trigonal HfTa₃C₂(0001) surface (space group P3̄m1) | RPBE | adsorption energy of H by RPBE: -1.209 eV
tetragonal Sr₂CoN₂(110) surface (space group I4/mmm) | RPBE | adsorption energy of H by RPBE: -0.82 eV
tetragonal ScMgGa₂ (space group P4/mmm) | RPBE | adsorption energy of H by RPBE: -0.16 eV
Zr3Ir5Be2 (space group P4/mbm), (311) surface | RPBE | adsorption energy of H by RPBE: -0.817 eV
orthorhombic CaYMg₆(011) surface (space group Amm2) | RPBE | adsorption energy of H by RPBE: -0.42 eV
Ti2Ag (space group I4/mmm), (001) surface | RPBE | adsorption energy of H by RPBE: -0.64 eV | adsorption energy of S by RPBE: -3.57 eV | adsorption energy of H less that of S by RPBE: 2.93 eV
rhombohedral Ni₄Ga₃Si (space group R3) | RPBE (remark: +0.06 eV on another face) | adsorption energy of H by RPBE: -0.34 eV
hexagonal TbRu₃B₂(101̄0) surface (space group P6/mmm) | RPBE | adsorption energy of H by RPBE: -0.85 eV | adsorption energy of N by RPBE: -1.31 eV | adsorption energy of H less that of N by RPBE: 0.46 eV